Simulation summary

Task: estimate the RPBE ΔSCF on r2SCAN+rVV10 geometries result for a surface Mo atom (bonded to O and 10 Mo, and to Br of the adsorbate; 1.0 Å below the adsorbate-free surface's top heavy atom; one of 3 alike) beside intact adsorbed HfBr4 on Mo(110), with half a layer of O in threefold hollows (2×1) (coverage 0.89 per nm²) (remark: its lab check passed, but had no case like this; partly dissociated, with a bond stretched by over 18%).
Answer: Mo 3d5/2 core-level binding energy relative to E_F (calibrated against one experimental peak) 228.01 eV and E_B(Mo 3d5/2) − E_B(substrate Mo 3d5/2) 0.12 eV